Simulation summary

zinc-blende InP in F-43m, O on P's site next to O on P's site, charge 0, C2v symmetry, local vibrational mode: the 5th highest of 5, shared by the defect's O and O, in a phonon gap | DFT (r2SCAN) | displacement angle θ relative to ⟨111⟩ (other O of the two in the defect): 4 °